Calculated properties

Q: What does PBEsol on HSE06 geometries give for a defect pair of H at an interstitial site and a vacancy on the Ge sublattice (H(i)–V(Ge)) in rutile GeO2 (space group P4_2/mnm) (charge -2, spin 1/2, about Cs symmetry, nucleus: Ge with 6 O at 1.77 to 1.96 Å, 4.34 Å from the atom with the most spin)?
A: The quadrupole coupling eQVzz/h of ⁷³Ge is 19.7 MHz and the net spin on the atom (in its Voronoi cell) is -0.001 electrons.

Task: estimate the r²SCAN on HSE06 geometries result for Ge on Si's site next to O on N's site in β-Si3N4 (space group P63/m) (charge 0, spin 1/2, on the N site with 3 Si at a mean 1.73 Å, about Cs symmetry, nucleus: Ge with 3 N at 1.84 to 1.86 Å, part of the defect and with the most spin) (remark: this charge is never the stable one).
Answer: quadrupole coupling eQVzz/h of ⁷³Ge 8.18 MHz and net spin on the atom (in its Voronoi cell) 0.513 electrons

Task: estimate the PBEsol on HSE06 geometries result for a defect pair of H at an interstitial site and Si-site Ge (H(i)–Ge(Si)) in 4H-SiC (4H polytype, charge 0, spin 1/2, on the quasi-cubic site of Si, about Cs symmetry, nucleus: Ge with 4 C at 1.95 to 1.96 Å, part of the defect, 2.5 Å from the atom with the most spin) (remark: this charge is never the stable one).
Answer: quadrupole coupling eQVzz/h of ⁷³Ge -1.90 MHz and net spin on the atom (in its Voronoi cell) 0.004 electrons

Q: What does DD-PBE0 on HSE06 geometries give for Zr-site Ge (Ge(Zr)) in monoclinic ZrO2 (space group P2_1/c) (charge +1, spin 1/2, about C1 symmetry, nucleus: Ge with 6 O at 1.85 to 2.18 Å, part of the defect, 2.88 Å from the atom with the most spin)?
A: The quadrupole coupling eQVzz/h of ⁷³Ge is -22.6 MHz and the net spin on the atom (in its Voronoi cell) is -0.003 electrons.

Q: What does r²SCAN on HSE06 geometries give for Si-site Ge (Ge(Si)) in quartz (SiO2) (space group P3_221) (charge -1, spin 1/2, about C1 symmetry, nucleus: Ge with 4 O at 1.80 to 1.92 Å, part of the defect and with the most spin) (remark: a lower, rearranged state exists)?
A: The quadrupole coupling eQVzz/h of ⁷³Ge is 34.5 MHz and the net spin on the atom (in its Voronoi cell) is 0.446 electrons.